According to HSE06 hybrid DFT, substitutional Zn in diamond cubic silicon (Fd-3m) (charge 0, spin 1, about C3v symmetry, nucleus: Si with 4 Si at 2.34 to 2.36 Å, 3.81 Å from the atom with the most spin, mean of 3 alike) (remark: the ground state is unsure; sensitive to the k-mesh; the isotropic part lacks core polarization) has a ²⁹Si a_iso of -2.03 MHz and an axial component b of the ²⁹Si hyperfine tensor (A∥ = a + 2b) of -1.24 MHz. According to PBEsol on HSE06 geometries, the O–Ge complex (O_i–Ge_Si) in beta-silicon nitride (P6_3/m) (charge -1, spin 1/2, about C1 symmetry, nucleus: Si with 4 N at 1.72 to 1.75 Å, 2.98 Å from the atom with the most spin) (remark: this charge is never the stable one; the isotropic part lacks core polarization) has a ²⁹Si a_iso of 1.59 MHz and an axial component b of the ²⁹Si hyperfine tensor (A∥ = a + 2b) of -0.58 MHz. At the DD-PBE0 on HSE06 geometries level, H at an interstitial site in 3C-silicon carbide (F-43m) (3C polytype, charge 0, spin 1/2, about Cs symmetry, nucleus: Si with 1 H at 1.66 Å and 3 C at 1.82 Å, with the most spin) (remark: this charge is never the stable one; the cell is far too small for this state; the isotropic part lacks core polarization) shows a ²⁹Si a_iso of -39.2 MHz and an axial component b of the ²⁹Si hyperfine tensor (A∥ = a + 2b) of -18.4 MHz. At the r2SCAN on HSE06 geometries level, C on O's site next to interstitial Cu in alpha-quartz SiO2 (P3221) (charge +1, spin 1, about C1 symmetry, nucleus: Si with 3 O at 1.60 to 1.68 Å and 1 C at 1.79 Å, 1.79 Å from the atom with the most spin) (remark: the ground state is unsure; the isotropic part lacks core polarization) shows a ²⁹Si a_iso of 25.7 MHz and an axial component b of the ²⁹Si hyperfine tensor (A∥ = a + 2b) of -1.07 MHz. At the HSE06 hybrid DFT level, a vacant Si site in zinc blende GeSi (F-43m) (an ordered alloy, charge -3, spin 1/2, about C2v symmetry, nucleus: Si with 4 Ge at 2.40 Å, 6.23 Å from the atom with the most spin, mean of 4 alike) (remark: the isotropic part lacks core polarization) shows a ²⁹Si a_iso of -6.76 MHz and an axial component b of the ²⁹Si hyperfine tensor (A∥ = a + 2b) of -0.98 MHz. According to DD-PBE0 on HSE06 geometries, a vacancy of Hf in HfSiO4 (I41/amd) (charge -3, spin 1/2, about Cs symmetry, nucleus: Si with 4 O at 1.58 to 1.66 Å, 3.24 Å from the atom with the most spin) (remark: this charge is never the stable one; the isotropic part lacks core polarization) has a ²⁹Si a_iso of 0.62 MHz and an axial component b of the ²⁹Si hyperfine tensor (A∥ = a + 2b) of -0.36 MHz. At the HSE06 hybrid DFT level, a vacancy of N in Si2N2O (Cmc21) (charge 0, spin 1/2, about C1 symmetry, nucleus: Si with 1 O at 1.65 Å and 2 N at 1.77 Å, 2.77 Å from the atom with the most spin) (remark: a lower, rearranged state exists; the state is in doubt; the isotropic part lacks core polarization) shows a ²⁹Si a_iso of 58.1 MHz and an axial component b of the ²⁹Si hyperfine tensor (A∥ = a + 2b) of -8.61 MHz. At the r2SCAN on HSE06 geometries level, a vacant Zr site in tetragonal zirconium silicate (I4_1/amd) (charge +1, spin 1/2, about C1 symmetry, nucleus: Si with 4 O at 1.60 to 1.70 Å, 1.7 Å from the atom with the most spin) (remark: the state is in doubt; the isotropic part lacks core polarization) shows a ²⁹Si a_iso of 33.8 MHz and an axial component b of the ²⁹Si hyperfine tensor (A∥ = a + 2b) of -0.90 MHz.